First-principles data

Q: What does r²SCAN+rVV10 give for the reaction O-Cu(acac)* + HCOOH → O-Cu(O2CH)* + Hacac (co-reactant's ligand exchange; following O-H* + Cu(acac)2 → O-Cu(acac)* + Hacac; the grafted Cu is bonded to one O of the surface) on α-cristobalite SiO2(101) surface with a single-silanol density of 4.9 nm⁻² (periodic surface cell, 1.63 nm²)?
A: The H-O distance at the transition state (a bond that the reaction forms) is 1.15 Å, the Cu-O distance at the transition state (a bond that the reaction forms) is 2.02 Å, the O-H distance at the transition state (a bond that the reaction breaks) is 1.29 Å, the Cu-O distance at the transition state (a bond that the reaction breaks, shorter of two) is 1.95 Å, the Cu-O distance at the transition state (a bond that the reaction breaks, longer of two) is 1.99 Å and the lower bound on the transition state's imaginary frequency is 840 cm-1.